Simulation summary

The (100) face of LaRhNiAl$_2$ [P4/nmm] (6.4 Å film) was studied in HSEsol (remark: doubtful: it includes the strain energy of another functional's geometry), where its specific surface energy equals 1.6 J/m^2.